Simulation summary

Crystal  Symmetry  Method  Formation energy [eV/atom]
LiBeNbO₃  P3m1  r²SCAN  -2.66